Calculated properties

With DFT (PBEsol), we obtain for a sheet of GeGa2Te4 (remark: doubtful) a vacuum work function of 4.88 eV.